Computed values

| Compound | Symmetry | Theory | DOS at the Fermi level [per eV per atom] |
|---|---|---|---|
| PtNi₈ | I4/mmm, #139 | DFT (r2SCAN) | 1.19 |
| GaZn₆Rh₂ | C2/m, #12 | DFT (r2SCAN) | 0.29 |